1. 2H-aluminium phosphide, (11-20)-plane biaxial strain: -3.6%: LAK (remark: without LO-TO splitting) highest zone-center phonon frequency 474 cm-1